Simulation summary

Calculations on interstitial fluorine in amorphous gallium zinc oxide (Ga:Zn = 1:1) with DFT-r2SCAN (remark: a learned potential made the glass; not checked against measurements; a lower hop is often missed; one hop doesn't show how mobile it is) yield a σ(Ea) over sites, lowest single hop of F, q = -1 of 0.45 eV.

With HSE06 (relaxed in HSE06), we obtain for low-density amorphous InGaZnO4 (5.24 g/cm³) with one O atom replaced by F (remark: a learned potential made the glass; not checked against measurements; a lower hop is often missed; one hop doesn't show how mobile it is) a σ(Ea) over sites, lowest single hop of F, q = +1 of 0.70 eV.

Calculations on F on O's site in amorphous In-Ga-Zn oxide (In:Ga:Zn = 2:1:1) with DD-PBE0 (remark: a learned potential made the glass; not checked against measurements; a lower hop is often missed; one hop doesn't show how mobile it is) yield a σ(Ea) over sites, lowest single hop of F, q = +1 of 0.63 eV.

With HISS, we obtain for interstitial chlorine in amorphous Ga2O3 (remark: a learned potential made the glass; not checked against measurements; a lower hop is often missed; one hop doesn't show how mobile it is) a σ(Ea) over sites, lowest single hop of Cl, q = -1 of 0.72 eV.

Calculations on H_i in a-Al-Sn-Zn-O (Al:Sn:Zn = 1:2:4) with HSE06 (relaxed in HSE06) (remark: a learned potential made the glass; not checked against measurements; a larger cell would probably lower r2SCAN's barrier at some sites) yield a site-to-site standard deviation of the minimum single-hop barrier from metal-bound H to a hydroxyl, q = -1 of 0.36 eV.

Calculations on substitutional hydrogen on an oxygen site, H_O, in amorphous gallium tin zinc oxide (Ga:Sn:Zn = 1:2:4) with DFT-r2SCAN (remark: a learned potential made the glass; not checked against measurements) yield a site-to-site standard deviation of the minimum single-hop barrier from metal-bound H to a hydroxyl, q = +1 of 0.71 eV and a SD over sites of the lowest one-hop barrier, H moving among the metal atoms, q = +1 of 0.85 eV.

Calculations on interstitial hydrogen in amorphous indium tin oxide (In:Sn = 5:1) with DFT-HSE06 (remark: a learned potential made the glass; not checked against measurements; in r2SCAN it would probably ionise first at most sites; a larger cell would probably lower r2SCAN's barrier at some sites) yield a SD over sites of the lowest one-hop barrier, H moving among the metal atoms, q = -1 of 0.47 eV.

Calculations on an O vacancy that has trapped two H in amorphous In–Ga oxide of composition In:Ga = 1:2 with DFT-HSE06 (remark: a learned potential made the glass; not checked against measurements; only 4 of 8 sites gave a value; a larger cell would probably lower r2SCAN's barrier at some sites) yield an RMS deviation from the site average of the lowest one-jump barrier in charge state 0, from two M–H to one M–H and one OH (M = metal) of 0.23 eV and a scatter across sites (one standard deviation) of the lowest single-hop barrier to association of two cation-bound H atoms into H2 in charge state 0 of 0.51 eV.